Formula; Symmetry; Case; Theory; Remark; Surface energy [J/m²]; expt.
sinoite (Si2N2O); -; (010) surface plane, t_film = 11.0 Å; LDA; -; 2.36; -
pyrite-type ZnSe2; Pa-3; (110) surface, 9.0 Å film; PBE+D3(BJ); doubtful: it includes the strain energy of another functional's geometry; 0.59; -
rock salt NaBr; Fm-3m, No. 225; (110) surface plane, t_film = 8.4 Å; LDA; -; 0.36; NaBr (Fm-3m): surface energy 0.178 J/m² ((001) face, extrapolated to 0 K, cleavage or contact angle)
Cd5S3Se2; R-3m, No. 166; (11-20) surface plane, t_film = 4.0 Å; r2SCAN+D4; doubtful: it includes the strain energy of another functional's geometry; 0.58; -
Pt-Cu compound PtCu5; P-3m1, No. 164; (10-10) surface plane, t_film = 9.0 Å; MEAM (force field); -; 1.40; -
VNbS4; Cmmm; (010) surface, 12.4 Å film; PBEsol; -; 0.40; -
Si2CN4; Aea2, No. 41; (100) surface plane, t_film = 13.8 Å; PET-OMAD-S (machine-learned potential); -; 1.26; -
InAl2N3; Cmc21; (110) surface, 9.8 Å film; PW91; doubtful: it includes the strain energy of another functional's geometry; 1.94; -